Compound & Theory & Remark & Intrinsic activation energy of the surface step, from the adsorbed reactant [eV] \\
\hline
AlClI$_{3}$* → AlClI$_{2}$* + I* step on a θ-CuAl$_{2}$(101) slab with mixed Al/Cu termination & r2SCAN+rVV10//rev-vdW-DF2 & the same calculation in rev-vdW-DF2 missed its lab check & 0.13 \\